First-principles data

| Crystal | Space group | Theory | Remark | E_f [eV per atom] | experimental value |
|---|---|---|---|---|---|
| rock-salt SiC | Fm-3m | PET-OMAD-S (machine-learned potential) | - | 0.4 | SiC (phase not stated): formation enthalpy = -66.2 kJ/mol, or -0.343 eV/atom (298 K) |
| Ga6N3P2As | #156 | TPSS | doubtful: it includes the strain energy of another functional's geometry | -0.2 | - |
| Zr2PtNiSn2 | R3m | DFT-PBE | - | -0.8 | - |
| RuNi3Si8 | #65 | SevenNet-0 (machine-learned potential) | - | -0.4 | - |